Calculated properties

LDA predicts that Va_{As}⁰ (site 4 of 4) in ordered GaAs0.8Sb0.2 (space group Cm) (30-atom cell) has a theoretical gap between filled and empty levels of 0.000 eV.
PBEsol gives Ni_{Cu} in stannite-type Cu2HgGeS4 (1 in 8) (remark: doubtful: the moment doesn't fit the electron count, so bands are partly filled on this k-mesh) a theoretical gap between filled and empty levels of 0.000 eV.
LDA gives Ga_{Sn} in ordered Sn0.5Ge0.5S2 (space group P3m1) (1 in 4) a theoretical gap between filled and empty levels of 0.000 eV.
PBE+D3(BJ) predicts that Va_{Mo}⁰ (site 3 of 3) in ordered W0.25Mo0.75S2 (space group Pmm2) (24-atom cell) (remark: doubtful: the moment doesn't fit the electron count, so bands are partly filled on this k-mesh) has a theoretical gap between filled and empty levels of 0.000 eV.
PBE+D4 predicts that trigonal tellurium has a theoretical gap between filled and empty levels of 0.000 eV.
PBE predicts that Va_{Ge}⁰ (site 3 of 4) in Ge2Si5 (space group Cm) (42-atom cell) has a theoretical gap between filled and empty levels of 0.000 eV.
PBE gives Sn_{Ga} (site 2 of 2) in ordered In0.625Ga0.375N (space group P-4) (1 in 6) a theoretical gap between filled and empty levels of 0.000 eV.
LDA gives Al_{Zn} in kesterite Cu2ZnGeTe4 (1 in 5) a theoretical gap between filled and empty levels of 0.000 eV.